Calculated properties

F-43m SiGe with [In_Si] = 1.5×10²¹ cm⁻³ (6.25% of Si sites), chemically ordered alloy, periodic neutral impurities, r2SCAN lattice of the undoped host | r2SCAN (remark: not checked against measurements) | mean normal strain (ε$_{xx}$ + ε$_{yy}$ + ε$_{zz}$)/3 on freeing the cell 0.577 % | Δa/a per unit doping concentration 3.94 Å3 | calculated ΔE$_g$ from dopant-induced strain only 0.027 eV
InAs (F-43m) with Mg on 3.12% of the In sites (5.6×10²⁰ cm⁻³), periodic array of neutral dopants, at the undoped r2SCAN+rVV10 lattice | r2SCAN (remark: not checked against measurements) | mean normal strain (ε$_{xx}$ + ε$_{yy}$ + ε$_{zz}$)/3 on freeing the cell -0.089 % | Δa/a per unit doping concentration -1.61 Å3 | calculated ΔE$_g$ from dopant-induced strain only 0.015 eV
GaN:Si (P63mc, [Si] = 2.7×10²¹ cm⁻³, 6.25% of N sites), periodically repeated neutral dopants, lattice constants fixed at the undoped r2SCAN values | r2SCAN (remark: not checked against measurements) | mean normal strain (ε$_{xx}$ + ε$_{yy}$ + ε$_{zz}$)/3 on freeing the cell 1.555 % | eigenstrain along the c axis 2.355 % | eigenstrain perpendicular to the c axis 1.155 % | Δa/a per unit doping concentration 5.66 Å3 | calculated ΔE$_g$ from dopant-induced strain only -0.352 eV
heavily Mg-doped ZnO (P6₃mc) at a doping level of 5.9×10²⁰ cm⁻³ (1.39% of Zn replaced), periodically repeated neutral dopants, lattice constants fixed at the undoped r2SCAN values | r2SCAN (remark: not checked against measurements) | mean normal strain (ε$_{xx}$ + ε$_{yy}$ + ε$_{zz}$)/3 on freeing the cell -0.005 % | eigenstrain along the c axis -0.029 % | eigenstrain perpendicular to the c axis 0.007 % | Δa/a per unit doping concentration -0.09 Å3 | calculated ΔE$_g$ from dopant-induced strain only 0.001 eV
heavily bismuth-doped 3C-SiC (F-43m, doping concentration 3.0×10²¹ cm⁻³, 6.25% Si-site substitution), periodically repeated neutral dopants, lattice constants fixed at the undoped r2SCAN values | r2SCAN (remark: not checked against measurements) | mean normal strain (ε$_{xx}$ + ε$_{yy}$ + ε$_{zz}$)/3 on freeing the cell 1.265 % | Δa/a per unit doping concentration 4.18 Å3 | calculated ΔE$_g$ from dopant-induced strain only 0.025 eV
GaN:Be (P63mc, [Be] = 2.7×10²¹ cm⁻³, 6.25% of Ga sites), periodically repeated neutral dopants, lattice constants fixed at the undoped r2SCAN values | r2SCAN (remark: not checked against measurements) | mean normal strain (ε$_{xx}$ + ε$_{yy}$ + ε$_{zz}$)/3 on freeing the cell -0.616 % | eigenstrain along the c axis -0.580 % | eigenstrain perpendicular to the c axis -0.634 % | Δa/a per unit doping concentration -2.24 Å3 | calculated ΔE$_g$ from dopant-induced strain only 0.122 eV
ZnO (P63mc) with I on 2.78% of the O sites (1.2×10²¹ cm⁻³), periodic array of neutral dopants, at the undoped r2SCAN lattice | r2SCAN (remark: not checked against measurements) | mean normal strain (ε$_{xx}$ + ε$_{yy}$ + ε$_{zz}$)/3 on freeing the cell 0.945 % | eigenstrain along the c axis 1.031 % | eigenstrain perpendicular to the c axis 0.902 % | Δa/a per unit doping concentration 8.04 Å3 | calculated ΔE$_g$ from dopant-induced strain only -0.044 eV
InGaZnO$_4$ (space group R3m) doped with 3.1×10²¹ cm⁻³ Lu on 25% of the Zn sites, periodically doped crystal with unmixed Ga and Zn layers, dopants neutral, r2SCAN cell kept as before doping | r2SCAN (remark: not checked against measurements) | mean normal strain (ε$_{xx}$ + ε$_{yy}$ + ε$_{zz}$)/3 on freeing the cell 1.207 % | eigenstrain along the c axis 1.731 % | eigenstrain perpendicular to the c axis 0.945 % | Δa/a per unit doping concentration 3.94 Å3 | calculated ΔE$_g$ from dopant-induced strain only -0.153 eV
beta-Ga$_2$O$_3$ (C2/m) containing 3.2×10²¹ boron atoms per cubic centimeter in place of 8.33% of its gallium atoms, periodic array of neutral dopants, site beside 4 O, at the undoped r2SCAN lattice | r2SCAN (remark: not checked against measurements) | mean normal strain (ε$_{xx}$ + ε$_{yy}$ + ε$_{zz}$)/3 on freeing the cell -0.492 % | lattice strain along a if the cell were freed 1.096 % | lattice strain along b if the cell were freed -2.058 % | lattice strain normal to a and b if the cell were freed -0.514 % | Δa/a per unit doping concentration -1.55 Å3 | calculated ΔE$_g$ from dopant-induced strain only 0.097 eV
InGaZnO$_4$ (space group R3m) doped with 3.1×10²¹ cm⁻³ Lu on 25% of the In sites, periodically doped crystal with unmixed Ga and Zn layers, dopants neutral, r2SCAN cell kept as before doping | r2SCAN (remark: not checked against measurements) | mean normal strain (ε$_{xx}$ + ε$_{yy}$ + ε$_{zz}$)/3 on freeing the cell 0.142 % | eigenstrain along the c axis -0.332 % | eigenstrain perpendicular to the c axis 0.379 % | Δa/a per unit doping concentration 0.46 Å3 | calculated ΔE$_g$ from dopant-induced strain only -0.004 eV
F-43m InAs with [S_As] = 1.1×10²¹ cm⁻³ (6.25% of As sites), periodically arranged neutral dopants, cell fixed to the undoped r2SCAN+rVV10 one | r2SCAN (remark: not checked against measurements; rough, as the carriers share unlike valleys) | mean normal strain (ε$_{xx}$ + ε$_{yy}$ + ε$_{zz}$)/3 on freeing the cell 0.182 % | Δa/a per unit doping concentration 1.64 Å3 | calculated ΔE$_g$ from dopant-induced strain only -0.030 eV
Zr-doped InGaZnO$_4$ (R3m, 6.25% of Zn sites, 7.7×10²⁰ cm⁻³), periodically doped crystal with unmixed Ga and Zn layers, dopants neutral, r2SCAN cell kept as before doping | r2SCAN (remark: not checked against measurements) | mean normal strain (ε$_{xx}$ + ε$_{yy}$ + ε$_{zz}$)/3 on freeing the cell 0.407 % | eigenstrain along the c axis 0.639 % | eigenstrain perpendicular to the c axis 0.291 % | Δa/a per unit doping concentration 5.31 Å3 | calculated ΔE$_g$ from dopant-induced strain only -0.053 eV